As measured, MnB (Pnma) has a saturation moment per atom of 0.96 μB (extrapolated to 0 K). With r²SCAN, we obtain for FeB-type MnB in Pnma a net magnetic moment of 1.04 μB per atom.
Calculations on TiCoGa5 in P4/mmm with r²SCAN, for the best-conducting or the mean polarisation (remark: above a zero of ε1 at 1.44 eV that is too damped to count) yield an energy of the lowest plasmon for the best-conducting or the mean polarisation of 15.37 eV.
Calculations on Sc6BeTe2 in P-62m with r²SCAN+rVV10 yield a formation energy of -0.66 eV per atom.
With GGA-PBEsol, we obtain for a (1 2 0)-oriented Ti4MoTe4 surface in I4/m a surface energy of 0.57 J/m².